Formula; Space group; Case; Functional; Remark; Result
Fe2CoSn3; Cmmm; Pd substituting for Co, 1 in 6; r2SCAN; -; energy of substitution -0.55 eV
intermetallic Nb5CrMn4; P4/mmm, No. 123; -; PET-OMat-S (machine-learned potential); -; "polycrystalline shear modulus in the Voigt-Reuss-Hill approximation 80.58 GPa; VRH-averaged elastic modulus E 213.7 GPa; elastic modulus C11 371.6 GPa; elastic modulus C12 122.5 GPa; elastic modulus C13 121.3 GPa; elastic modulus C33 369.9 GPa"
intermetallic Au6Cu; I4/mmm, No. 139; -; PET-OMat-S (machine-learned potential); doubtful: the cells may differ in a second way, such as a distortion that only some of them made, so their differences needn't come from the stated change; heat of formation -0.02 eV/atom
zirconium vanadium telluride (ZrV2Te6); C2/m, No. 12; -; MS0; -; magnetic moment per atom 0.36 Bohr magnetons per atom
calcium platinum zinc silicide (CaPt2ZnSi); P4/nmm, No. 129; Vac_Si^0 center, 30-atom cell, from the pure elements; PET-OMAD-S (machine-learned potential); -; defect formation energy 2.01 eV
intermetallic Ir5Co; P-62m, No. 189; (10-10) surface plane, 12.1 Å film; PBEsol; not the ground state; "DOS near EF (about ±0.2 eV) 1.303 states/eV per atom; spin polarisation near the Fermi level -6.50 %; highest spin moment of any atom 1.517 Bohr magnetons"
La6NO5; C2/m, No. 12; (010) surface plane, 10.9 Å film; r2SCAN+rVV10; -; vacuum work function 2.90 eV
intermetallic Pt5Cu; C2/m, No. 12; (100) surface plane, 17.4 Å film; MS1; -; calculated electronic band gap 0.00 eV
HfCuAl5; P4/mmm; -; HSEsol; -; DOS near EF (about ±0.4 eV) 0.364 states/eV per atom
magnesium beryllium mercury sulfide (MgBeHg4S6); Cm, No. 8; -; optPBE-vdW; -; heat of formation -0.56 eV/atom
Zr4C3Si; P63/mmc, No. 194; -; PBEsol; doubtful; DOS near EF (about ±0.4 eV) 0.217 states/eV per atom
gallium aluminum phosphide (Ga4Al3P7); Imm2, No. 44; Vac_Al^0 center (site 2 of 2), 28-atom cell; HSE06; doubtful: the moment doesn't fit the electron count, so bands are partly filled on this k-mesh; "calculated largest gap near EF 1.236 eV; calculated E_LUMO − E_HOMO 0.000 eV; net spin magnetic moment per cell 2 Bohr magnetons; highest spin moment of any atom 0.428 Bohr magnetons"